VLa3PbO8 (No. 63) was studied in r2SCAN, where its electron effective mass along the c axis equals 1.8 m₀, its electron effective mass along a equals 4.5 m₀ and its me*[010] equals 30 m₀.
Within r2SCAN, CaAcRhZn (Amm2) is found to have a real part ε1 of the complex permittivity for 633 nm light of -2.9 and an imaginary part of the dielectric function at 633 nm of 17.
Within HSE06, RuNa2Br6 (No. 14) is found to have a calculated band-gap energy of 1.67 eV.
Li2CsBS3 (No. 62) was studied in HSE06, where its calculated band-gap energy equals 4.15 eV.
Within r2SCAN, InIr3Ba3 (No. 63) is found to have a Vzz at the In nucleus of 21.9 ×10²¹ V/m², a (Vxx − Vyy)/Vzz at the In site of 0.54, an In quadrupolar coupling constant CQ (absolute value) of 409 MHz and a highest nuclear quadrupole resonance frequency of indium of 66.5 MHz.
C7H14O6 (No. 5) was studied in r2SCAN+rVV10, where its density of states effective mass for electrons equals 4.3 m₀, its 300 K effective density of conduction-band states NC equals 2.3e+20 cm^-3, its energy difference between the first and second conduction bands equals 0.50 eV, its hole effective mass mp* equals 38 m₀, its hole density-of-states effective mass equals 21 m₀ and its effective DOS Nv (T = 300 K) equals 2.4e+21 cm^-3.
Within r2SCAN, RhCoHfMg (No. 216) is found to have a position of the reflectivity dip of 410 nm and a dip reflectance of 39 %.
Within r2SCAN, ZnY5S4 (No. 87) is found to have an elastic stiffness C16 of 21.8 GPa.
Rh4Ta3LiSb4 (No. 121) was studied in r2SCAN, where its shortest Rh–Sb distance equals 2.60 angstrom, its shortest Ta–Rh distance equals 2.60 angstrom and its shortest Li–Rh distance equals 2.82 angstrom.
Ca3Pt3Cu (Cmcm) was studied in r2SCAN, where its Vzz at the Cu nucleus equals 5.27 ×10²¹ V/m², its (Vxx − Vyy)/Vzz at the Cu site equals 0.71, its Cu quadrupolar coupling constant CQ (absolute value) equals 28.0 MHz and its highest nuclear quadrupole resonance frequency of copper equals 15.1 MHz.
Within r2SCAN, Ta5W4Au (P4/mmm) is found to have a shortest Ta–W distance of 2.74 angstrom and a shortest Ta–Au distance of 2.87 angstrom.
YPt7 (Fm-3m) was studied in r2SCAN, where its R at λ = 450 nm equals 51 %, its R at λ = 550 nm equals 62 %, its R at λ = 633 nm equals 68 % and its R at λ = 650 nm equals 71 %.
AgPbAsO4 (P-1) was studied in r2SCAN, where its energy above the hull (EAH) equals 0.0 meV per atom, its cohesive energy Ec equals 4.04 eV per atom, its D_calc equals 7.00 g/cm^3 and its SOC-corrected formation energy equals -1.146 eV per atom.
Sn2InLaCl8 (No. 2) was studied in r2SCAN+rVV10, where its shortest Sn–Cl distance equals 2.53 angstrom, its shortest La–Cl distance equals 2.78 angstrom and its shortest In–Cl distance equals 3.09 angstrom.
Within r2SCAN+rVV10, BaBiCuTe3 (P21/m) is found to have an elastic stiffness C11 of 47.6 GPa, an elastic stiffness C12 of 29.7 GPa, an elastic stiffness C13 of 23.7 GPa, an elastic stiffness C22 of 76.8 GPa, an elastic stiffness C23 of 15.4 GPa and an elastic stiffness C33 of 61.8 GPa.
BaCrSbO6 (P312) was studied in r2SCAN+U, where its electron band mass equals 17.00 m₀.